First-principles data

orthorhombic Ni2Si2Y3 [Pbcm] by DFT (r2SCAN) → bulk modulus 101 GPa
YMo16O44 [P1] by r2SCAN+U → bulk modulus 35 GPa